Compound	Space group	System	Theory	Result
Ir2Mg2TmLi5	R-3m	-	r2SCAN	density 5.91 g/cm³; energy above competing phases 56 meV/atom; states at Fermi level 0.36 per eV per atom
RuSi4P4	P21	-	r2SCAN	density 3.68 g/cm³; energy above competing phases 86 meV/atom; cohesive energy 4.60 eV/atom
Be16Co6V	Fd-3m	ISPIN = 1	r2SCAN	density 4.42 g/cm³; cohesive energy 4.03 eV/atom; states at Fermi level 0.91 per eV per atom
PdNiF6	Fm-3m	-	r2SCAN+U	density 3.96 g/cm³; energy above competing phases 91 meV/atom
TiU2BaN5	Immm	-	r2SCAN	density 9.41 g/cm³; cohesive energy 6.20 eV/atom; states at Fermi level 0.49 per eV per atom
V3Ti2Li4O9	C2/m	-	r2SCAN+U	density 4.30 g/cm³; energy above competing phases -1 meV/atom
Be2MgN2	I4/mmm	-	r2SCAN+rVV10	density 2.20 g/cm³; energy above competing phases 442 meV/atom; cohesive energy 4.65 eV/atom
SnCuLi2	F-43m	-	PBE	density 5.19 g/cm³; energy above competing phases -28 meV/atom; cohesive energy 2.81 eV/atom; states at Fermi level 0.26 per eV per atom
ZrCs2Te3	Cmcm	-	PBE	density 4.37 g/cm³; cohesive energy 3.55 eV/atom
FeNiBr2Cl2	Imma	-	r2SCAN+U	density 4.07 g/cm³
AgCsBr2	I-4m2	-	r2SCAN+rVV10	density 4.93 g/cm³; energy above competing phases 24 meV/atom; cohesive energy 2.96 eV/atom
Re2FeB2	Immm	-	r2SCAN	density 14.97 g/cm³; energy above competing phases 109 meV/atom; cohesive energy 6.62 eV/atom; states at Fermi level 0.46 per eV per atom